First-principles data

compound	system	theory	remark	result
InGaZnO4 in a low-density amorphous state at 5.24 g/cm³	Ga atom (bonded to 3 O and 1 H; to 4 O without the defect; 1.84 Å from the defect) at an O vacancy holding one H (charge +1; as H on metal; the missing O was bonded to 2 Ga and 1 Zn; nearest metals Ga at 1.7 Å, Ga at 1.8 Å, Zn at 3.4 Å, Ga at 3.9 Å and In at 3.9 Å)	HSE06 on r2SCAN geometries	such values missed their lab check; a learned potential made the glass	quadrupole coupling C_Q of ⁷¹Ga 35.1 MHz
amorphous SiO2 with 4.1×10¹⁴ OH/cm²	reaction O-[C3H9Si]* + Ru(EtCp)2 → O-Ru(EtCp)* + [C3H9Si]EtCp (Ru(EtCp)2 = bis(ethylcyclopentadienyl)ruthenium) at a full inhibitor layer of (diethylamino)trimethylsilane (bound by SiMe3(NEt2) + H* → SiC3H9* + C4H11N; 2.8 per nm²), less one molecule per cell,, 1.45 nm² slab cell, gas phase at 10 Pa	transition-state theory on ωB97M-V//r2SCAN+rVV10	not checked against measurements; a higher saddle may lie on the way; from a constrained structure, not a true saddle; one patch of a glass that a learned potential made; the slab has a lower form; with estimated vibrations	log10 of the rate constant of the reaction from the adsorbed state in s⁻¹ (250 °C) -27.4